Computed values

ordered PtGe0.375Si0.625 [No. 6] was studied in PBEsol, where its density of states within about 0.4 eV of the Fermi level equals 0.273 states/eV per atom.

Within PBEsol, Sc3Al [No. 194] is found to have a density of states within about 0.4 eV of the Fermi level of 1.304 states/eV per atom.